{"formula": "ilmenite-type ZnTiO3", "case": "Ag-for-Zn substitution, substitution level 1/8", "xc": "EV93", "net magnetic moment of the simulation cell (spin only) [μB]": 0.996, "largest local spin magnetic moment μ_spin [μB]": 0.409}
{"formula": "Y2IrSi", "sg": "Amm2", "case": "(010) surface, 10.3 Å film", "xc": "r²SCAN+D3(BJ)-ATM+SOC", "DOS within ~0.2 eV of E_F [states/eV per atom]": 0.765}
{"formula": "intermetallic RuCo2NiAl4", "sg": "P4/mmm", "case": "neutral interstitial N atom, supercell size: 32 atoms", "xc": "DFT-LDA", "DOS within ~0.4 eV of E_F [states/eV per atom]": 0.456}
{"formula": "ordered In0.4Al0.6N", "sg": "C2", "case": "(100) face, 7.3 Å thick", "xc": "HISS", "CBM depth below vacuum [eV]": 2.83}